Calculated properties

Pb$_4$SOSeTe (space group P2/m, No. 10) by DFT (PBE) (remark: doubtful: the cell and its end members may not have kept one structure) -> mixing energy relative to Pb$_4$S$_2$SeTe and Pb$_4$O$_2$SeTe in the P2/m structure 42.71 meV per atom